Computed values

According to GGA-PBEsol, Pb3Sc4O9 [R-3m] has an E_form of -2.61 eV atom⁻¹.
According to r²SCAN, SrLa2S2F4 [I4/mmm, No. 139] has an E_form of -3.73 eV atom⁻¹.
At the vdW-DF-C09 level, Mg4Au3In [R-3m] (remark: doubtful: it includes the strain energy of another functional's geometry) shows an E_form of -0.49 eV atom⁻¹.
According to GAM, Ru4Pd2Ni2Si7Ge [Cm, No. 8] (remark: doubtful: it includes the strain energy of another functional's geometry) has an E_form of -0.62 eV atom⁻¹.
At the HSE level, AgIn [P2_1/m, No. 11] (remark: doubtful: it includes the strain energy of another functional's geometry) shows an E_form of -0.02 eV atom⁻¹.
At the GAM level, HfTaSe2Te2 [Cm, No. 8] (remark: doubtful: it includes the strain energy of another functional's geometry) shows an E_form of -0.29 eV atom⁻¹.
At the r²SCAN level, Co2IrNi3GeSi5 [Pmm2, No. 25] shows an E_form of -0.31 eV atom⁻¹.
According to vdW-DF2, TiSiGe [Fdd2, No. 43] (remark: doubtful: it includes the strain energy of another functional's geometry) has an E_form of -0.05 eV atom⁻¹.
At the PET-MAD-S 1.6 (machine-learned potential) level, SrAgAl2Si [Imm2, No. 44] shows an E_form of -0.33 eV atom⁻¹.
At the r²SCAN level, Nb4V2C3 [P31m, No. 157] shows an E_form of -0.56 eV atom⁻¹.
According to DFT-LDA, MgCdZn2Te4 [Pm, No. 6] (remark: doubtful: it includes the strain energy of another functional's geometry) has an E_form of -0.45 eV atom⁻¹.
According to MACE-MPA-0 (machine-learned potential), CsYMnBr6 [P312, No. 149] has an E_form of -1.72 eV atom⁻¹.
According to HSE, KZrO3 [C2/m, No. 12] (remark: doubtful: two programs disagree under PBEsol) has an E_form of -2.58 eV atom⁻¹.
At the PET-OMat-S (machine-learned potential) level, Pd2Ni3GeSi3 [Amm2, No. 38] shows an E_form of -0.39 eV atom⁻¹.
According to PET-MAD-S 1.6 (machine-learned potential), SrRhGa [P4/nmm] has an E_form of -0.70 eV atom⁻¹.
At the r²SCAN level, NbMo2N3 [P6322] shows an E_form of -0.72 eV atom⁻¹.
According to MACE-MPA-0 (machine-learned potential), ScPbIO6 [P312, No. 149] has an E_form of -1.65 eV atom⁻¹.
According to rVV10, a sheet of Li2HOCl [P4mm, No. 99] (1L) has an E_form of -1.69 eV atom⁻¹.
At the r²SCAN level, NbMoCr2C2 [P4mm, No. 99] shows an E_form of -0.13 eV atom⁻¹.
According to DFT-LDA, Sc6RuP2 [P-62m] (remark: doubtful: it includes the strain energy of another functional's geometry) has an E_form of -0.90 eV atom⁻¹.
According to HSE, Ba2In2AsP [Pmn2_1, No. 31] (remark: doubtful: it includes the strain energy of another functional's geometry) has an E_form of -0.91 eV atom⁻¹.
At the HSE level, Mo7W2Ir3Pt3Al9 [P1, No. 1] shows an E_form of -0.25 eV atom⁻¹.
According to r²SCAN, Ti5Nb2 [C2/c, No. 15] has an E_form of 0.06 eV atom⁻¹.
According to GGA-PBEsol, BaZnSeS [P2/m] has an E_form of -1.33 eV atom⁻¹.